compound, space group, method, remark, ΔH_mix relative to TiOs (Pm-3m) and ZrOs (Pm-3m) [meV per atom]
Os3Ti2Zr, P-3m1, r2SCAN, doubtful: it includes the strain energy of another functional's geometry, 53.75